Computed values

DD-r2SCANH with spin-orbit coupling gives cubic CaHfF6 a difference between the lowest direct and fundamental band gaps (E_dir − Eg) in DD-r2SCANH of 0.00 eV.
r2SCAN predicts that SrMg4Ga (space group Cmcm, no. 63) has a formation enthalpy of -0.19 eV atom⁻¹.